Sn2SSe3 in P3m1, Al substituting for Sn (site 1 of 4), 1 in 12 / TM (remark: doubtful: it includes the strain energy of another functional's geometry) / energy of substitution: -0.1 eV
SrLa4 (101) in I4/mmm, 11.0 Å thick film / r2SCAN / mean NN distance: 3.593 Å / film thickness t from the outermost nuclear positions: 9.984 Å / shortest interatomic distance d_min: 3.491 Å
ordered Hf0.6Zr0.4S1.8Te0.2, bismuth substituting for sulfur (site 3 of 9) in a sheet, 1 of 18 replaced / HLE17 (remark: doubtful) / WF: 6.4 eV
Zr6MoRh (100) in I4/mmm, 4.6 Å thick film / PBEsol / surface energy: 1.7 J/m2
WCr3 (110) in Fm-3m, 10.3 Å thick film / WC+SOC / electronic DOS in a window of about ±0.2 eV centered on the Fermi energy: 0.933 states/eV per atom
BaZnSn2 in C2/c, silver substituting for zinc, 1 of 8 replaced / r2SCAN / electronic DOS in a window of about ±0.4 eV centered on the Fermi energy: 0.294 states/eV per atom
Rb3AuBr2 in I4/mmm, cesium substituting for rubidium (next to 4 Au and 2 Br), 1 of 15 replaced / r2SCAN / energy of substitution: -0.1 eV
CoNi (010) in Pnma, 7.9 Å thick film / HSE03 / WF: 4.3 eV
LiNbO3-type ZnSnO3 in R3c, beryllium substituting for tin, 1 of 8 replaced / r2SCAN / total spin moment m_s of the cell: 2 μ_B / maximum local spin moment: 0.319 μ_B
SrMg5O6 in C2/m / SCAN (remark: doubtful: it includes the strain energy of another functional's geometry) / heat of formation: -2.9 eV/atom
Zr2Ta2AlC3 in P3m1, neutral Al-on-Ta antisite (site 4 of 4), 48-atom cell, from the pure elements / optB88-vdW (remark: doubtful: it includes the strain energy of another functional's geometry) / E_form: 2.3 eV
Mn3N2 (0001) in R-3c, 9.1 Å thick film / PET-OMat-S (machine-learned potential) / surface energy: 1.3 J/m2
LaYCo2 (010) in Amm2, 4.0 Å thick film / PBEsol+SOC (remark: doubtful: it includes the strain energy of another functional's geometry) / surface energy: 1.3 J/m2
FeCo2Ni2 in R-3m / SevenNet-l3i5 (machine-learned potential) / lowest q = 0 optical phonon frequency ν_opt (minus sign if imaginary): 79.40 1/cm
Ca2CoNiN2 in Pmmm, iridium substituting for cobalt, 1 of 4 replaced / r2SCAN / spin polarization near the Fermi level: -30.02 % / maximum local spin moment: 1.649 μ_B
Ag2Te2Se in C2/m / vdW-DF2 / calculated E_g: 0.0 eV
TaNb2Mo2W6 in Cm / HSE06 (remark: doubtful: it includes the strain energy of another functional's geometry) / heat of formation: -0.1 eV/atom
LiSn7Se8 in Fmmm, dopants close together / TM (remark: doubtful: it includes the strain energy of another functional's geometry) / defect–defect interaction energy (negative if attractive): 0.243 eV
B1 NpSb (001), 18.4 Å thick film / PBEsol+D3(BJ)-ATM (remark: doubtful: it includes the strain energy of another functional's geometry) / surface energy: 1.3 J/m2
Be2CdSe3 in Cc / SevenNet-l3i5 (machine-learned potential) / V/N: 21 A^3/atom
TiCo4Ge6, thin film exposing the (100) face, approximately 9 Å thick, indexed in the ordered unit cell, with Ir on the outermost Co sites / HSE06 / calculated E_g: 0.0 eV
ordered Hf0.5Ti0.5GeO4 in P2, silicon substituting for germanium (site 1 of 2), 1 of 8 replaced / r2SCAN / unit-cell parameter a: 4.535 Å / lattice parameter b: 5.435 Å / lattice parameter c: 4.892 Å / average distance from the impurity site to the 6 nearest atoms: 1.826 Å / relative change in volume per atom: -1.003 %
Hf6PdAs2 in P31m, neutral hafnium interstitial, 27-atom simulation cell / r2SCAN / max. displacement of host atoms: 4.205 Å
TaPt3Se6Te2 in P3m1, neutral tellurium-on-platinum antisite defect (site 3 of 3), relative to the pure elements, supercell of 36 atoms / LDA (remark: doubtful: it includes the strain energy of another functional's geometry) / E_form: 1.4 eV
Mg4Rh2AuCu in R-3m, neutral vacant magnesium site (14-fold site), relative to the pure elements, supercell of 32 atoms / HSE06 (remark: doubtful: it includes the strain energy of another functional's geometry) / E_form: 2.4 eV
Pb8Te (001) in I4/mmm, 10.0 Å thick film / LDA / WF: 4.1 eV
WTiMo2S8 in Imm2, neutral vacant molybdenum site, relative to the pure elements, supercell of 24 atoms / SevenNet-0 (machine-learned potential) (remark: doubtful: it includes the strain energy of another functional's geometry) / E_form: 5.6 eV
MgCd2Se3 (100) in C2/m, 11.8 Å thick film / r2SCAN / surface energy: 0.6 J/m2
LaCoC in P42/mmc, neutral C-on-Co antisite, 24-atom cell, from the pure elements / r²SCAN+rVV10 (remark: doubtful) / E_form: -0.2 eV
YSc4GaN6 in P2/m / r2SCAN / unit-cell parameter a: 5.564 Å / lattice parameter b: 3.207 Å / lattice parameter c: 7.893 Å
ordered Ga0.7Al0.3 (100) in C2/m, 7.4 Å thick film / PBEsol / electronic DOS in a window of about ±0.2 eV centered on the Fermi energy: 0.414 states/eV per atom
NiV2O6 in C2/c, neutral oxygen interstitial, relative to the pure elements, supercell of 36 atoms / PBEsol / E_form: 1.0 eV